{"formula": "Mn substitution for Si at the (112)[1-10] symmetric tilt GB in C11b-type MoSi2", "case": "1 solute atom per 0.82 nm²", "xc": "r2SCAN meta-GGA", "remark": "not checked against measurements; the solute relaxes over 1 Å off that site", "segregation energy from a substitutional site in bulk MoSi2 (negative if bound) (most stable site) [eV]": -0.67}